At the r²SCAN+rVV10 level, a sheet of Na2TcI6 (space group R-3) (3 layers) shows a ⟨d$_{NN}$⟩ of 2.803 Å, a z$_{max}$ − z$_{min}$ of the atomic positions of 15.64 Å and an average interlayer spacing of 6.229 Å. According to r²SCAN, the (110) face of MoCo$_{2}$Al (space group #225) (10.3-Å-thick slab) has a ⟨d$_{NN}$⟩ of 2.469 Å, a separation of the film's two opposite outermost atomic planes of 8.462 Å and a smallest interatomic separation of 2.403 Å. At the HSE06 level, the (110) face of CsAlSe$_{2}$ (space group #40) (13.8-Å-thick slab) shows a ⟨d$_{NN}$⟩ of 2.648 Å, a separation of the film's two opposite outermost atomic planes of 13.02 Å and a smallest interatomic separation of 2.206 Å. At the HSE06 level, the (100) face of ordered ZnSe$_{0.2}$Te$_{0.8}$ (space group #119) (6.4-Å-thick slab) shows a ⟨d$_{NN}$⟩ of 2.559 Å, a separation of the film's two opposite outermost atomic planes of 4.691 Å and a smallest interatomic separation of 2.427 Å. At the r²SCAN level, the (110) face of TiVZn$_{4}$ (space group #123) (7.7-Å-thick slab) (remark: doubtful) shows a ⟨d$_{NN}$⟩ of 2.605 Å, a separation of the film's two opposite outermost atomic planes of 6.065 Å and a smallest interatomic separation of 2.541 Å. According to r²SCAN, the (0001) face of C40 TaGe$_{2}$ (4.5-Å-thick slab) has a ⟨d$_{NN}$⟩ of 2.632 Å, a separation of the film's two opposite outermost atomic planes of 2.513 Å and a smallest interatomic separation of 2.632 Å. According to r²SCAN, the (100) face of CaLa$_{2}$Ru (space group #12) (12.6-Å-thick slab) has a ⟨d$_{NN}$⟩ of 2.884 Å, a separation of the film's two opposite outermost atomic planes of 10.48 Å and a smallest interatomic separation of 2.628 Å. At the HSE06 level, the (110) surface of CuBi3O6 (space group P2/m) (6.3 Å film) shows a ⟨d$_{NN}$⟩ of 1.993 Å, a separation of the film's two opposite outermost atomic planes of 4.487 Å and a smallest interatomic separation of 1.791 Å.